Formula, Space group, System, Theory, Remark, Result
Mg2Ir5GeB2, P4/mbm, r2SCAN structure, PBEsol, -, average carrier speed at the Fermi level 7.57 ×10⁵ m/s
wurtzite Al0.75Sc0.25N with Hf on 6.25% of the cation sites and compensating vacancies on 2.08% of the cation sites, -, "stress-free, one quasi-random Al32Sc12Hf3N48 cell, single domain", r2SCAN+rVV10, -, clamped-ion piezoelectric stress constant e33 -0.42 C/m²; internal-strain part of the piezoelectric stress constant e33 3.13 C/m²; C33 at fixed internal atomic coordinates 378 GPa
"MoCl5 adsorbed on AlN(0001), with NH2 on three in four of the top Al atoms and NH3 on the rest", -, "coverage 1.00 per nm², reacted: split into MoNH2Cl4 (with NH2 from the surface, unbound) and Cl (on Al), 1 Mo-Cl bond opened", rev-vdW-DF2//r2SCAN+rVV10, not checked against measurements; the slab has an unscreened polarization field; other products may be lower, reactive adsorption energy relative to the gas-phase molecule (negative = exothermic) -1.47 eV
zinc-blende SiC, -, Ba-for-C substitution, DD-RSH-CAM, this charge state isn't settled, "r_min(Ba–Si), charge state q = +4 2.71 Å; off-center displacement of Ba (charge state +4) 0.09 Å; r_min(Ba–Si), charge state q = +3 2.72 Å; off-center displacement of Ba (charge state +3) 0.07 Å; r_min(Ba–Si), charge state q = +2 2.74 Å; off-center displacement of Ba (charge state +2) 0.06 Å"
a-Al₂O₃ with a surface OH coverage of 7.2 per nm², -, "reaction C5H15N2Si* + H* → CH4 + C4H12N2Si* at a full inhibitor layer of tris(dimethylamino)(methyl)silane (bound by SiMe(NMe2)3 + H* → SiC5H15N2* + C2H7N; 1.8 per nm²), 1.11 nm² supercell", transition-state theory on optB88-vdW//r2SCAN+rVV10, r2SCAN+rVV10 missed its lab check on layers' densities and losses; one patch of a glass that a learned potential made; the slab has a lower form; with estimated vibrations, log10 of the forward rate coefficient in s⁻¹ at 250 °C -0.7
clean RuAl(110), -, "surface Ru atom (bonded to H, 6 Al and 4 Ru; level with the adsorbate-free surface's top heavy atom) beside reacted SiH2I2 (split into SiH (on Ru), H (on Ru), I (on Ru) and I (on Al and Ru)), adsorption density 1.00 nm⁻²", r2SCAN ΔSCF on r2SCAN+rVV10 geometries, "its lab check passed, but had no case like this; its calibration, in a metal, may not carry over; other products may be lower", Ru 3d5/2 core-electron binding energy (CEBE) from EF on a scale anchored to one measured line 278.58 eV
(101) face of alpha-cristobalite SiO₂ carrying 4.9 hydroxyls per square nanometre as single silanols, -, "Ta atom (bonded to 5 F, and to O of the surface) of intact adsorbed TaF5, adsorption density 0.61 nm⁻²", r2SCAN ΔSCF on r2SCAN+rVV10 geometries, "not checked against measurements; less sure, as electrons probably drifted into a level that the hole pulls down; less sure for a transition metal in a compound", "ΔEB(Ta 4f7/2) relative to Ta bound to 5 F in TaF₅(g) -1.32 eV; Ta 4f7/2 BE shift due to final-state effects, referenced to Ta with 5 bonded F neighbors in TaF₅ vapor -0.93 eV"
wurtzite GaN, P6₃mc, Sb-for-Ga substitution, DD-RSH-CAM, a charge may not be stable, ZPL for capture of a valence-band hole (initial charge state +1) 3.08 eV; Franck-Condon shift dFC for capture of a hole by a center of charge +1 0.73 eV; mean energy of the phonons coupled to hole capture by a centre of charge +1 77 meV; lower limit of the Huang-Rhys parameter for hole capture at q = +1 9.5; classical barrier for nonradiative hole capture in charge state +1 1.90 eV; photoluminescence peak energy for radiative recombination of a valence-band hole with the defect in charge state +1 2.35 eV
gas-phase reaction Ge(iBu)Cl3 → GeHCl3 + Me2C=CH2, -, -, CCSD(T)//PBE0-D3(BJ), not checked against measurements, enthalpy of activation at 298 K (one step) 311.3 kJ mol⁻¹
gaseous Si(NH2)3(cyclo[CHCHCHCHCH]), -, -, ωB97X-D3(BJ), -, net dipole moment 1.30 D
gas-phase dissociative electron attachment e⁻ + tBuCl → CH3CCl(CH2)CH3 + H⁻, -, parent molecule: tert-butyl chloride, CCSD(T)//ωB97X-D3(BJ), not checked against measurements, thermodynamic energy threshold E_thr at 0 K 3.60 eV
dissociation of adsorbed BHOC(CH₃)(CHC(CH₃)(O)) into adsorbed BOC(CH₃)(CHC(CH₃)(O)) and an adsorbed H atom on the (110) surface of Mo, -, -, rev-vdW-DF2, this method missed its lab check, "intrinsic activation energy of the surface step, from the adsorbed reactant 0.30 eV"
zinc-blende BN, -, "interstitial Al, Δμi = 0 for all elements, relative to the elemental phases", HSE06, a lower state may be missing; the guest may have taken a host atom's site; not checked against measurements, "formation energy for EF in the middle of the band gap 11.81 eV; energetically most favorable charge state, Fermi level halfway between VBM and CBM 1 e; E_form at the VBM (q = +3) 4.98 eV; E_form at the VBM (q = +1) 8.92 eV; E_form at the VBM (q = 0) 12.47 eV"
reactant complex of the gas-phase oxidative addition Ir(EtCp) + SiH2Cl2 → IrH(SiHCl2)(EtCp), -, triplet state, r2SCAN-D4//ωB97X-D3(BJ), not checked against measurements; strong spin-orbit coupling is left out, "H_rel (298 K, separated reactants as zero) -120.4 kJ mol⁻¹"
defect complex V_O + 2 H near the heterointerface of an amorphous HfO₂ film on amorphous In₂O₃, -, "in the amorphous HfO₂, 1.0 Å away from interface 1", r2SCAN, one site in one model; a lower structure may be missing; the passivant doesn't stay bonded at the defect; not checked against measurements, "dissociation energy into 2 separate interstitial H atoms 5.4 Å into amorphous HfO₂ (positive if bound), Fermi level at the valence band maximum of amorphous In₂O₃ 0.05 eV; binding energy (positive if bound) relative to 2 separate atoms of interstitial H 5.4 Å into the amorphous HfO₂, Fermi level at mid-gap of amorphous In₂O₃ 0.05 eV; binding energy of 2 H atoms relative to separate interstitials 5.4 Å into amorphous HfO₂ (positive if bound), Fermi level at the amorphous In₂O₃ conduction-band edge 0.05 eV"
monoclinic Ga₂O₃, -, "P-for-O substitution, charge 0, spin 1/2, on the O site with 3 Ga at a mean 1.91 Å, about Cs symmetry, nucleus: Ga with 6 O at 1.94 to 2.08 Å, 4.51 Å from the atom with the most spin, mean of 2 alike", DD-PBE0 on HSE06 geometries, this charge is never the stable one; the isotropic part lacks core polarization, gallium-69 contact hyperfine constant 17.8 MHz; ⁶⁹Ga anisotropic hyperfine parameter b (A∥ = a + 2b) 1.82 MHz
amorphous InGaZnO₄ quenched at 3 K/ps, -, "O atom (bonded to 2 Ga and 1 Zn; 3.04 Å from the defect) at interstitial H (charge +1; as a hydroxyl; nearest metals Ga at 2.3 Å, Ga at 2.4 Å, In at 2.6 Å, Ga at 3.0 Å and Ga at 3.0 Å)", HSE06 on r2SCAN geometries, such values missed their lab check; a learned potential made the glass, C_Q(¹⁷O) 5.51 MHz
bare Ru(0001), -, "C atom (in C12H13Ru; bonded to 2 C and Ru, and to Ru of the surface) of reacted (benzene)(1,3-cyclohexadiene)ruthenium (split into C12H13Ru (on Ru) and H (on Ru)), coverage 0.99 per nm²", r2SCAN ΔSCF on r2SCAN+rVV10 geometries, not checked against measurements; other products may be lower, "core-level C 1s binding-energy shift (relative to C bonded to H, 2 C and Ru in gaseous Ru(C6H6)(chd), 1.42, 1.43 and 2.13 Å from its heavy neighbours, after adding the adsorbate-free surface's work function) -0.62 eV; initial-state part of the C 1s shift (relative to C bonded to H, 2 C and Ru in gaseous Ru(C6H6)(chd), 1.42, 1.43 and 2.13 Å from its heavy neighbours, after adding the adsorbate-free surface's work function) 2.01 eV; final-state (screening) part of the C 1s shift (relative to C bonded to H, 2 C and Ru in gaseous Ru(C6H6)(chd), 1.42, 1.43 and 2.13 Å from its heavy neighbours, after adding the adsorbate-free surface's work function) -2.63 eV"
Al-terminated Al₃Ta(110) slab with Si substituted at one Al site 4.0 Å below the surface, -, -, BEEF-vdW on rescaled rev-vdW-DF2 geometries, the same calculation in rev-vdW-DF2 missed its lab check on pure metals, "ΔE_sub (Si from Si(s), Al to Al(s)) 0.15 eV"
gas-phase dissociation EtCOOH → CH2C(O)OH + CH3, -, parent molecule: propionic acid, r2SCAN-D4//ωB97X-D3(BJ), not checked against measurements, "bond strength (BDE, 0 K) 3.30 eV"
an adlayer of CH3O on Si-terminated hexagonal MoSi2(10-11), -, 1.07 nm² cell, optB88-vdW//rev-vdW-DF2, not checked against measurements, "adlayer formation energy per adsorbate at 0.9 nm⁻², from CH₄(g), H₂O(g) and H₂(g) -0.30 eV; adlayer formation energy per adsorbate at 1.9 nm⁻², from CH₄(g), H₂O(g) and H₂(g) -0.25 eV; adlayer formation energy per adsorbate at 2.8 nm⁻², from CH₄(g), H₂O(g) and H₂(g) -0.18 eV"
monoclinic HfO₂, P2₁/c, "Si-vacancy pair (Si_Hf–V_O), defect charge -2, O site with CN = 3, host d(O–Hf) = 2.04–2.14 Å", r2SCAN, -, Bader charge of one O atom 3.1 Å from the defect center (lower value of the 2 types at that distance) -1.38 e; q_Bader(O) for one atom 3.1 Å from the defect center (higher of 2 distinct values at this distance) -1.30 e; ⟨q_Bader⟩ over 2 O atoms at 3.6 Å from the defect centre -1.31 e; net Bader charge of one oxygen atom located 3.7 Å from the centre of the defect -1.37 e; net Bader charge of one hafnium atom located 3.9 Å from the centre of the defect 2.64 e; net Bader charge of one hafnium atom located 4.0 Å from the centre of the defect 2.64 e
"wurtzite GaN alloyed with Zn and Mo at 12.5% and 4.17% of the cation sites, respectively", -, "no applied stress, one SQS realization with cell contents Ga₄₀Zn₆Mo₂N₄₈", HSE06, not checked against measurements, static dielectric constant perpendicular to c at fixed strain 10.77; clamped static relative permittivity along the c axis 12.98
excess oxygen atom in a-W₄N, -, "averaged over the simulated samples, no tunneling contribution", RPBE + harmonic transition-state theory on rescaled r2SCAN geometries and vibrations, "not checked against measurements; the glass itself settled at a site, which makes this unsure; a most stable site has a host atom moved to another place, and a lower one may have been missed; for H in metallic glasses such barriers are mostly above the measured ones; a learned potential made the glass; may be off by several orders of magnitude", "log10 diffusivity (m²/s, 25 °C) -41.0; log10 diffusivity (m²/s, 100 °C) -34.1; log10 diffusivity (m²/s, 400 °C) -21.8"
P21/c monoclinic phase of HfO₂ with Ba dopants at 6.25% of cation sites and charge-neutralizing O vacancies at 3.12% of sites, -, "in-plane cell vectors of the polar phase's (001) plane scaled by 0% biaxial strain, own orientation of lowest energy, one special quasi-random Hf₃₀Ba₂O₆₂ cell", r2SCAN+rVV10, -, mass density 9.798 g/cc; effective polar phonon frequency 321 cm-1
"polar orthorhombic (Pca21) HfO2 with Si on 6.25% of the cation sites, with the dopants filling adjacent cation planes in turn, normal to the polar phase's b axis", -, "stress-free, Hf30Si2O64 cell", r2SCAN+rVV10, "not checked against measurements; uncertain, as one strain is very soft", VRH bulk modulus 203 GPa; G_VRH 91 GPa
"Mo(110)/bcc-Ta(110) (coincidence interface, interfacial solute: O)", -, "areal solute density 1/0.63 nm⁻², commensurate 9:8 surface cells, θ = 19.5°, ε(Ta) = 1.1%, 1.1%", r2SCAN, "not checked against measurements; an idealized interface, with no sites tried inside the Ta; an atom of the conductor has entered the other material", "fracture-surface segregation energy of an interstitial solute relative to bulk Mo, solute on the Mo side (negative if bound) -4.08 eV"
SrTiO₃ with the perovskite structure, -, "film with -3% biaxial strain in the (111) plane, C2/m symmetry, pseudocubic frame with a ≤ b ≤ c, single-domain state at constant strain and 0 K", PBEsol, the same calculation in r2SCAN+rVV10 missed its lab check; omits the quantum motion that keeps real SrTiO3 non-polar, "large-signal out-of-plane permittivity over ±1 MV/cm 227; induced out-of-plane polarisation at a field of 1 MV/cm 20.02 μC/cm²; stored energy density U (E = 1 MV/cm, out of plane) 7.51 J/cm³"
Si-terminated bare CoSi₂(111) surface (outermost trilayer Si-Co-Si), -, "Al atom (bonded to 3 Cl, and to Co of the surface) of intact adsorbed AlCl3, adsorption density 0.91 nm⁻²", PBEsol ΔSCF on r2SCAN+rVV10 geometries, not checked against measurements, "Al 2p3/2 binding energy shift relative to Al bonded to 3 Cl in gas-phase AlCl₃, with the work function of the adsorbate-free surface added -3.19 eV"
gaseous CHFI2, -, name: fluorodiiodomethane, ωB97M-V//ωB97X-D3(BJ), -, vertical ionization potential 9.49 eV
2×1 reconstruction of the Si₀.₅Ge₀.₅ (100) surface terminated with one hydrogen per dimerized atom, -, "reaction Si-H* + aniline → Si-NHPh* + H2, surface cell area 1.22 nm², p = 10 Pa", transition-state theory on rev-vdW-DF2//r2SCAN+rVV10, this method missed its lab check on sticking probabilities; one random arrangement of the alloy, "activation energy for reaction out of the adsorbed state from the Arrhenius equation at 250 °C 1.43 eV; log10 of the surface reaction rate constant relative to the adsorbed state, k in s⁻¹, T = 250 °C -2.2; log10 of the back-reaction rate constant in s⁻¹ at 250 °C -5.7; log10 of the reactive sticking probability at 250 °C -15.7"
Gd-substituted polar orthorhombic ZrO₂ with Gd on 6.25% of cation sites and 1.56% of the O sites vacant to compensate it, -, "in-plane cell vectors of the polar phase's (001) plane scaled by -1% biaxial strain, own orientation of lowest energy, one special quasi-random Zr₃₀Gd₂O₆₃ cell", LDA, not checked against measurements, "min(apc, bpc, cpc) 4.992 Å; middle pseudocubic lattice parameter 5.110 Å; maximum pseudocubic lattice parameter 5.164 Å"